{"compound": "InGe₂Te₃", "space_group": "Immm", "system": "+3% (001) biaxial strain", "method": "HSE06 hybrid DFT", "near-Fermi-level density of states (DOS, window half-width ≈ 0.2 eV) [states/eV per atom]": 0.356}